First-principles data

We ran LDA on orthorhombic PtSb4 in Ccce, orthorhombic and found that its atomic volume is 24.2 Å^3/atom.
When a sheet of Mg2SiSe6S (biaxially strained in plane by -1.5%) is calculated with PBE (remark: doubtful: the cells may differ in a second way, such as a distortion that only some of them made, so their differences needn't come from the stated change), the calculated energy band gap is 0.86 eV.
We ran PET-OMat-S (machine-learned potential) on NbAs2 in C2/m (started as C2) and found that its E_f is -0.48 eV/atom.
When orthorhombic ordered CdSnS1.5Te0.5 in Pmmm, orthorhombic (under an applied pressure of 2 GPa) is calculated with SevenNet-l3i5 (machine-learned potential), the atomic volume is 23.7 Å^3/atom.
We ran r2SCAN on tetragonal Cu2HgTiTe4 in I-42m, tetragonal and found that its E_f is -0.32 eV/atom.
When orthorhombic RuTa2NbO8 in Cmmm, orthorhombic is calculated with MACE-MPA-0 (machine-learned potential), the atomic volume is 11.8 Å^3/atom.
When GeZnO2 in Pmn21 is calculated with PBE, the E_f is -1.14 eV/atom.
We ran LDA on trigonal ordered Si0.5Ge0.5 in P3m1, trigonal and found that its atomic volume is 20.9 Å^3/atom.